Calculated properties

compound & space group & case & functional & remark & result \\
\hline
GdCu6Zn2In4 & Immm & - & PBE+U & - & lattice constant a 5.192 Å; unit cell dimension b 9.156 Å; lattice parameter c 9.266 Å \\
dimanganese arsenide & P4/nmm & spin polarisation off & PBE+rVV10L & doubtful: it includes the strain energy of another functional's geometry & ΔE vs. FM start 184.7 meV per Mn atom \\